DFT results

We ran SOGGA on tetragonal N3Y4 (100) (I4/mmm, No. 139) (film 7.3 angstroms in thickness) (remark: doubtful: it includes the strain energy of another functional's geometry) and found that its surface formation energy is 1.2 J m-2. We ran SevenNet-l3i5 (machine-learned potential) on cubic CoH6LiNa2 (110) (Fm-3m, No. 225) (film 4.9 angstroms in thickness) and found that its surface formation energy is 0.4 J m-2. When orthorhombic Ni4Pt3 (010) (Immm, No. 71) (film 3.6 angstroms in thickness) is calculated with DFT-r2SCAN, the surface formation energy is 2.3 J m-2. When the (110) surface of YbAu2 (I4/mmm) (7.8 Å film) is calculated with DFT-HSE06 (remark: doubtful: it includes the strain energy of another functional's geometry), the surface formation energy is 0.6 J m-2. When tetragonal Ir2NbTiY (100) (I-4m2, No. 119) (film 8.6 angstroms in thickness) is calculated with PET-OMAD-S (machine-learned potential), the surface formation energy is 1.9 J m-2. We ran PET-OMAD-S (machine-learned potential) on the (110) surface of Sc8AgGa2 (C2/m) (4.4 Å film) and found that its surface formation energy is 1.1 J m-2. When the (311) surface of fluorite-type PtSn2 (Fm-3m) (9.7 Å film) is calculated with PET-OMAD-S (machine-learned potential), the surface formation energy is 0.9 J m-2. When the (001) surface of LaPb (I41/amd) (22.1 Å film) is calculated with PET-OMat-S (machine-learned potential), the surface formation energy is 0.5 J m-2.